r2SCAN on r2SCAN+rVV10 geometries gives a surface Zr atom (bonded to 6 O, and to N of the adsorbate; 1.2 Å below the adsorbate-free surface's top heavy atom) beside the adsorbed product of the step O-Zr(C5H5)(NMe2)2* + O3 → O-Zr(C5H5)(NMe2)(NMeCH2-OOOH)* (earlier: ZrCp(NMe2)3 binds at O-H and loses NMe2 as HNMe2) on hydroxylated monoclinic ZrO2(-111), with 4.5 bridging OH per nm² (coverage 0.75 per nm²) (remark: the product may have lower forms) a Zr Bader charge (ground state) of 2.65 e and a Bader atomic charge q(Zr) in the core-hole final state, hole charge counted of 2.67 e.